First-principles data

the fcc Al(111) junction with an O areal density of 14.5 × 10¹⁸ m⁻² between the two Al leads (listed from the bottom up, close-packed rows parallel, the two leads twinned) was studied in r2SCAN (remark: this method missed its lab check; an idealized interface; the parted faces rebuild), where its smallest work of separation among the possible fracture planes equals 0.69 J m-2.
Within PBEsol, the Σ19 (331)[1-10] symmetric tilt grain boundary in rock-salt ZrN (remark: not checked against measurements) is found to have an interfacial work of separation of 3.43 J m-2.
the Σ9 (552)/(-1-12)[1-10] asymmetric tilt grain boundary in CsCl-type RhAl was studied in RPBE (remark: not checked against measurements), where its interfacial work of separation equals 2.36 J m-2.
Within RPBE, the Σ53 (720)[001] symmetric tilt grain boundary in fcc Rh (remark: not checked against measurements) is found to have an interfacial work of separation of 3.05 J m-2.
Within RPBE, the Σ25(534) symmetric tilt grain boundary about the [11-2] axis in body-centered cubic molybdenum (remark: not checked against measurements) is found to have an interfacial work of separation of 3.96 J m-2.
the Σ33 (554)[1-10] symmetric tilt grain boundary in bcc W was studied in RPBE (remark: not checked against measurements), where its interfacial work of separation equals 4.36 J m-2.
Within HSE06, the (-103) TB in monoclinic HfO<sub>2</sub> (remark: not checked against measurements; a lower structure may exist; may depend on the cell's size) is found to have an interfacial work of separation of 2.09 J m-2.
Within r2SCAN, the Σ7 (321)[-111] symmetric tilt grain boundary in CsCl-type RuAl (remark: not checked against measurements; the work of separation may be too high; may not be converged) is found to have an interfacial work of separation of 3.83 J m-2.
Within PBEsol, the Σ15 (5-12)[11-2] symmetric tilt grain boundary in fcc Ir (remark: not checked against measurements) is found to have an interfacial work of separation of 4.90 J m-2.
Within RPBE, 7 O atoms per nm² between two hcp Ru(0001) crystals (listed from the bottom up, close-packed rows parallel) (remark: the same calculation in r2SCAN missed its lab check; an idealized interface; the parted faces rebuild; a lower structure may exist) is found to have a smallest work of separation among the possible fracture planes of 2.53 J m-2.
hcp Re (22-43)[1-100] symmetric tilt grain boundary was studied in PBEsol (remark: not checked against measurements; may depend on the cell's size), where its interfacial work of separation equals 6.21 J m-2.
the Σ17 (334)[1-10] symmetric tilt GB of CsCl-type NiAl was studied in r2SCAN (remark: not checked against measurements; the cut leaves faces that lie above the crystal's plain ones), where its interfacial work of separation equals 3.58 J m-2.
a (41-51) twin boundary in MoP with the WC structure was studied in r2SCAN (remark: not checked against measurements), where its interfacial work of separation equals 2.98 J m-2.
a pair of B20-CoSi(001) leads joined through 7.8 × 10¹⁴ atoms cm⁻² of nitrogen (listed from the bottom up, close-packed rows parallel) was studied in RPBE (remark: the same calculation in r2SCAN missed its lab check; an idealized interface; the parted faces rebuild; a lower structure may exist), where its smallest work of separation among the possible fracture planes equals 1.78 J m-2.
the Σ3 (111)[1-10] symmetric tilt grain boundary in rock-salt TaC was studied in r2SCAN (remark: not checked against measurements), where its interfacial work of separation equals 8.25 J m-2.
the Σ51 (551)[1-10] symmetric tilt grain boundary in rock-salt HfN was studied in PBEsol (remark: not checked against measurements; a lower structure may exist), where its interfacial work of separation equals 3.77 J m-2.